DFT results

Formula  Space group  System  Functional  Calculated band gap Eg [eV]
Sc2TiNbGe2  P-4m2, #115  (001) slab, slab thickness = 14.6 Å  DFT-HSE06  0.00
HfNbCSn  P63mc, #186  -  DFT-HSE06  0.00
CaMg5Se6  C2/m, #12  -  DFT-r2SCAN  2.83
CuAu5Sn4  I4, #79  (110) slab, slab thickness = 17.8 Å  DFT-HSE06  0.00
TiTa2Ru5Al2  P4/mmm  (101) surface, 12.1 Å film  r2SCAN+rVV10  0.00
NbCrS5  P21/m  sheet, 1 layer  HISS  0.00
Sr3RuO5  Immm, #71  -  DFT-HSE06  0.00
CsSnF3  Pnma, #62  (010) slab, slab thickness = 6.8 Å  DFT-r2SCAN  3.02